DFT results

* bare TiN(100) surface, surface Ti atom (bonded to 5 N, and to Si of the adsorbate; 0.1 Å below the adsorbate-free surface's top heavy atom) beside reacted SiBr4 (split into Br3Si (on Ti) and Br (on Ti)), surface coverage 0.86 nm⁻²: r2SCAN ΔSCF on r2SCAN+rVV10 geometries (remark: its lab check passed, but had no case like this; its calibration, in a metal, may not carry over; other products may be lower) Ti 2p3/2 binding energy (referenced to the Fermi level, calibrated to one measured line) 454.79 eV
* bare C54-TiSi2(001), surface Ti atom (bonded to 7 Si, and to O and C of the adsorbate; level with the adsorbate-free surface's top heavy atom; one of 2 alike) beside intact adsorbed dicobalt hexacarbonyl tert-butylacetylene, coverage 0.64 per nm²: r2SCAN ΔSCF on r2SCAN+rVV10 geometries (remark: its lab check passed, but had no case like this; the thin slab distorts; the surface is metastable, as it has a lower form; partly dissociated, with a bond stretched by over 18%; its calibration, in a metal, may not carry over) Ti 2p3/2 binding energy (referenced to the Fermi level, calibrated to one measured line) 454.01 eV
* orthorhombic Hf₀.₅Zr₀.₅O₂ sandwiched between two TiN(111) electrodes, Ti atom (bonded to 2 O at 2.01 to 2.12 Å, 3 N at 2.07 to 2.16 Å and 1 Al at 2.88 Å; bonded to the added Al; in the electrode's outer plane that the polarization points towards) at Al on Zr's site (2.8 Å into the orthorhombic Hf0.5Zr0.5O2 from the electrode's outer plane that the polarization points towards) in a stack: r2SCAN ΔSCF (remark: atoms' shifts narrowly missed their lab check; one small model of the interface; the stack's own moments are left out) Ti 2p3/2 BE (vs. EF, calibrated to one measured line) 454.97 eV, Ti 2p binding energy shift with respect to the average peak position within the electrode without the defect -0.14 eV
* bare (101) surface of anatase TiO₂, surface Ti atom (bonded to 5 O, and to N of the adsorbate; 0.7 Å below the adsorbate-free surface's top heavy atom) beside intact adsorbed HNMe2, surface coverage 0.86 nm⁻²: PBEsol ΔSCF on r2SCAN+rVV10 geometries (remark: its calibration, in a metal, may not carry over; less sure for a transition metal in a compound) Ti 2p3/2 binding energy (referenced to the vacuum level of the adsorbate-free surface, calibrated to one measured line) 462.92 eV
* amorphous Ta₂O₅ film with TiN(001) top and bottom electrodes and 5.2 × 10¹⁴ cm⁻² of extra oxygen, Ti atom (bonded to 3 O at 1.82 to 2.17 Å and 2 N at 2.09 to 2.21 Å; bonded to the added O; 1.0 Å outside the electrode's outer plane) at interstitial O (1.8 Å into the amorphous Ta2O5 from the electrode's outer plane) in a stack: LAK ΔSCF on r2SCAN geometries (remark: atoms' shifts narrowly missed their lab check; one small model of the interface; includes a wider rearrangement of the stack) Ti 2p3/2 BE (vs. EF, calibrated to one measured line) 456.40 eV, Ti 2p binding energy shift with respect to the average peak position within the electrode without the defect 1.48 eV
* monoclinic ZrO2(010) between TiN(001) electrodes with 5.5 more O per nm², Ti atom (bonded to 5 N at 2.04 to 2.33 Å, 1 O at 2.12 Å and 1 Cl at 2.48 Å; bonded to the added Cl; in the electrode's outer plane) at interstitial Cl (2.3 Å into the monoclinic ZrO2(010) from the electrode's outer plane) in a stack: LAK ΔSCF on r2SCAN geometries (remark: atoms' shifts narrowly missed their lab check; one small model of the interface) Ti 2p3/2 BE (vs. EF, calibrated to one measured line) 455.89 eV, Ti 2p binding energy shift with respect to the average peak position within the electrode without the defect 0.98 eV
* amorphous HfO₂ film with TiN(001) top and bottom electrodes, Ti atom (bonded to 1 H at 1.77 Å and 6 N at 2.11 to 2.17 Å; bonded to the added H; 2.1 Å into the electrode from the electrode's outer plane) at interstitial H (3.2 Å into the electrode from the electrode's outer plane) in a stack: r2SCAN ΔSCF (remark: atoms' shifts narrowly missed their lab check; one small model of the interface; the stack has a lower, rebuilt form) Ti 2p3/2 BE (vs. EF, calibrated to one measured line) 454.99 eV, Ti 2p binding energy shift with respect to the average peak position within the electrode without the defect -0.19 eV
* bare InP(110) surface, Ti atom (in C6H18N3Ti; bonded to 3 N, and to P of the surface) of the adsorbed product of the step Ti(NMe2)4 → Ti(NMe2)3* + NMe2*, surface coverage 0.68 nm⁻²: HSE06 ΔSCF on r2SCAN+rVV10 geometries (remark: its lab check passed, but had no case like this; its calibration, in a metal, may not carry over; the product may have lower forms; less sure, as electrons probably drifted into a level that the hole pulls down; less sure for a transition metal in a compound) Ti 2p3/2 binding energy (referenced to the vacuum level of the adsorbate-free surface, calibrated to one measured line) 460.80 eV